[r2SCAN+rVV10] bare (0001)-oriented slab of hexagonal La2O3, S atom (in C2H5S; bonded to C, and to 3 La of the surface) of reacted EtSH (split into C2H5S (on La) and H (on O)), at a coverage of 0.83/nm² (remark: other products may be lower): sulfur–carbon bond length = 1.83 Å, minimum adsorbate–substrate bond length d(S–La) = 3.09 Å, distance from S to the farthest surface La atom bonded to it = 3.15 Å, height relative to the topmost heavy atom of the surface before adsorption = 1.5 Å